compound & symmetry & case & functional & calculated smallest direct gap [eV] \\
\hline
Sr2LaNbO6 & Pmm2 & -3% biaxial strain in the (001) plane & DFT-PBEsol & 2.833 \\